Crystal  Space group  Method  Result
monoclinic Ga3Nb2Ti4C3  C2/c  r2SCAN  product of resistivity and electron mean free path along the least favourable axis 25.0 ×10⁻¹⁶ Ω m²
orthorhombic BiSn3  Immm  r2SCAN+rVV10  product of resistivity and electron mean free path along the least favourable axis 9.30 ×10⁻¹⁶ Ω m²
Sc3Pd2Ga3  P-62m  r2SCAN  product of resistivity and electron mean free path along the least favourable axis 26.3 ×10⁻¹⁶ Ω m²
tetragonal Ga5PdCe  P4/mmm  r2SCAN  product of resistivity and electron mean free path along the least favourable axis 39.5 ×10⁻¹⁶ Ω m²
orthorhombic Zr5C4N  Immm  r2SCAN  product of resistivity and electron mean free path along the least favourable axis 26.0 ×10⁻¹⁶ Ω m²
tetragonal Al5Ni  I4/mcm  r2SCAN  product of resistivity and electron mean free path along the least favourable axis 23.9 ×10⁻¹⁶ Ω m²
Y2Ni4CuP3  P-4m2  r2SCAN  product of resistivity and electron mean free path along the least favourable axis 34.9 ×10⁻¹⁶ Ω m²
hexagonal Cd3Tb  P63/mmc  r2SCAN  product of resistivity and electron mean free path along the least favourable axis 17.8 ×10⁻¹⁶ Ω m²
WRhIr  P21/m  r2SCAN  product of resistivity and electron mean free path along the least favourable axis 18.5 ×10⁻¹⁶ Ω m²
rhombohedral Ir5Rh2La2  R-3m  r2SCAN  product of resistivity and electron mean free path along the least favourable axis 23.5 ×10⁻¹⁶ Ω m²
tetragonal Pt6FeZr  P4/mmm  r2SCAN  product of resistivity and electron mean free path along the least favourable axis 23.2 ×10⁻¹⁶ Ω m²
MnFe2SnN  P4/mmm  r2SCAN  product of resistivity and electron mean free path along the least favourable axis 19.1 ×10⁻¹⁶ Ω m²; transport spin polarization Pt 20 %